First-principles data

RPBE at r2SCAN's lattice gives a Si–vacancy defect pair (Si_Al–v_Al) in α-aluminum(III) oxide (charge state 0, C3 symmetry) a ⟨d(Si–O)⟩ over 3 O neighbors of the defect Si of 1.767 angstrom.